Computed values

1. the gas-phase abstraction RuCl2(CO)3 + CH3 → RuCl(CO)3 + CH3Cl: ωB97M-V//ωB97X-D3(BJ) (remark: this method missed its lab check on transition metals' reaction enthalpies) ΔH_rxn at 298 K -70.6 kJ mol⁻¹, reaction Gibbs energy ΔrG at 100 °C and 1 bar -75.1 kJ mol⁻¹, reaction Gibbs energy ΔrG at 200 °C and 1 bar -75.9 kJ mol⁻¹, reaction Gibbs energy ΔrG at 300 °C and 1 bar -76.4 kJ mol⁻¹, reaction Gibbs energy ΔrG at 400 °C and 1 bar -76.8 kJ mol⁻¹
2. hydroxylated α-cristobalite SiO₂(101) (single silanols, 4.9 OH/nm²), band of the Si-O stretch of OH bonded to Al and Si (one mode per cell) at the reacting site after the step O-SiMe3* + Al2Me6 → O-Al2Me5* + SiMe4 (earlier: SiMe3(NMe2) binds at O-H and loses NMe2 as HNMe2), cell area 1.6 nm²: DFT-PBEsol (remark: the product may have lower forms) average length of the stretching bonds 1.690 Å
3. Br adsorbed on clean Ag(111), coverage 13.9 nm⁻², reaction Br(g) → Br(surface), 0.86 nm² surface cell: rev-vdW-DF2//r²SCAN+rVV10 (remark: r2SCAN+rVV10 missed its lab check; a rebuilt layer, which a real surface needn't reach) mean reaction energy between zero coverage and this coverage -2.33 eV
4. amorphous HfOF₂, reaction Hf* + 4 F* + 4 Ga(NMe2)3(g) → Hf vacancy + Hf(NMe2)4(g) + 4 GaF(NMe2)2(g) at a top Hf atom (originally bonded to 6 F), 1.39 nm² surface cell: rev-vdW-DF2//r²SCAN+rVV10 (remark: r2SCAN+rVV10 missed its lab check on which materials etch; one site of one small amorphous model) overall reaction energy, normalised to the number of atoms removed 4.04 eV
5. clean Pt(111), etch step CF4(g) → CF3 (on 1 Pt) + F (on 1 Pt) (CF4 breaking its C-F bond), 1.07 nm² surface cell: r²SCAN+rVV10 (remark: not checked against measurements; its electronic state is in doubt) barrier height measured from the adsorbed state 2.56 eV, energy of the transition state relative to the isolated reactants 2.29 eV, backward reaction barrier 2.18 eV, overall activation energy, taken as the largest climb from any state to a later one 2.56 eV
6. amorphous InGaZnO_x (In/Ga/Zn molar ratio 4/1/1), O atom (bonded to 3 In at 2.23 Å), pristine, quenched model 7: DFT (r2SCAN) (remark: such values missed their lab check; a learned potential made the glass) ¹⁷O quadrupole coupling constant (C_Q) 3.34 MHz, EFG asymmetry parameter η 0.86
7. tungsten disulfide, struck S lattice atom, 2H phase, one run with a 9.09 eV PKA bonded to 3 W atoms, 150-atom cell at 0 K, r2SCAN+rVV10 lattice constants, PKA launched ~3° off [0001̄] and 128° from the vector to a bonded neighbour, aimed 0.2 Å wide of the W atom 4.7 Å in front: r²SCAN molecular dynamics recoil atom displacement after 445.59 fs 1.99 Å, recoil atom displacement after 663.22 fs 1.97 Å
8. the reaction IrCl3* → IrCl2* + Cl* on Ir(111) precovered with 9.7 O per nm², 1.03 nm² cell: rev-vdW-DF2 (remark: the layer rearranges into a higher form than its reference, and a lower one may exist; the search may have missed a lower arrangement of the layer) stretched Ir-Cl bond length in the TS geometry (bond breaking) 2.74 Å, ν‡ (magnitude of the imaginary frequency, fixed slab) 71 cm^-1, Bader charge on the adsorbate in the transition state (net) -0.21 e, zero-point energy correction to the forward activation energy -0.03 eV
9. gas-phase transition state leading from RhCl(PF₃) and HBr to the oxidative-addition product RhHBrCl(PF₃), along the triplet reaction coordinate: ωB97X-D3(BJ) d(Br–H) of the breaking bond 1.73 Å, order of the breaking bromine-hydrogen bond from Mayer analysis 0.43, r(Rh–Br) for the bond being formed 2.51 Å, Mayer's bond order for the nascent rhodium-bromine bond 0.67, r(Rh–H) for the bond being formed 1.67 Å, Mayer's bond order for the nascent rhodium-hydrogen bond 0.47
10. the gas-phase ligand exchange SiH(N(CH3)2)3 + BH3 → SiH2(N(CH3)2)2 + BH2N(CH3)2: r²SCAN-D4//ωB97X-D3(BJ) (remark: not checked against measurements) ΔH‡(298 K) relative to separated reactants on the singlet surface -52.2 kJ mol⁻¹
11. gas-phase dissociation MnCp(CO)(PF3)⁻ → Mn(CO)(PF3)⁻ + Cp: ωB97M-V//ωB97X-D3(BJ) (remark: not checked against measurements; the double hybrid and the other functionals disagree; spin-contaminated) energy change on dissociation at 0 K 4.20 eV
12. B at a subsurface interstitial site of Al-terminated NiAl(100), 1.5 B/nm², most stable site at a depth of 2.15–4.3 Å: rev-vdW-DF2 (remark: this method missed its lab check on pure metals; run without spin, though it may be magnetic) relative energy vs. surface B 2.44 eV
13. HI* → H* + I* on N(CH₃)₂-precovered Mo(110) (4.5 N(CH₃)₂/nm²), surface cell area 1.12 nm²: optB88-vdW//rev-vdW-DF2 (remark: the same calculation in rev-vdW-DF2 missed its lab check on clean surfaces' barriers; the layer rearranges into a higher form than its reference, and a lower one may exist; any barrier to entering the layer is left out; the saddle is mainly another motion than the bond's breaking) apparent activation barrier, referenced to the gas-phase reactant -0.22 eV
14. beta-gallium oxide (C2/m), defect pair of substitutional Ca on the Ga site and an O-site vacancy, charge 0, spin 1/2, on the O site with 3 Ga at a mean 1.91 Å and the Ga site with 6 O at a mean 2.00 Å, about C1 symmetry, nucleus: Ca with 5 O at 2.14 to 2.31 Å, part of the defect, 3.21 Å from the atom with the most spin: r²SCAN on HSE06 geometries (remark: this charge is never the stable one; the isotropic part lacks core polarization) A_iso(⁴³Ca) -26.7 MHz, anisotropic ⁴³Ca hyperfine constant b (A∥ = a + 2b) -3.15 MHz
15. monoclinic hafnium oxide, defect pair of substitutional Si on the Hf site and substitutional Si on the Hf site, charge -1, spin 1/2, about C1 symmetry, nucleus: Hf with 7 O at 2.04 to 2.23 Å, 3.46 Å from the atom with the most spin: DD-PBE0 on HSE06 geometries (remark: this charge is never the stable one; the isotropic part lacks core polarization) A_iso(¹⁷⁷Hf) 11.7 MHz, ¹⁷⁷Hf anisotropic hyperfine parameter b (A∥ = a + 2b) 0.86 MHz
16. the aqueous equilibrium [Zr(C3H3O4)(OH)(H2O)4]²⁺ ⇌ [Zr(C3H2O4)(OH)(H2O)4]⁺ + H⁺, ligand, in any protonation state: malonate: ωB97M-V/C-PCM//B3LYP-D4 with no outer waters and a literature proton hydration energy (remark: the same calculation in ωB97M-V/SMD missed its lab check) acid dissociation constant (pKa) at 25 °C -8.7